PBEsol ΔSCF on r2SCAN+rVV10 geometries predicts that a C atom (bonded to H, 2 C and Ru; one of 5 alike) of intact adsorbed RuCp2 on adsorbate-free Ru (0001) facet (surface coverage 0.99 nm⁻²) (remark: its lab check passed, but had no case like this; partly dissociated, with a bond stretched by over 18%; a charge-transfer final state, so the main line may lie higher) has an EB(C 1s) (EF = 0, calibrated to one experimental line) of 284.87 eV.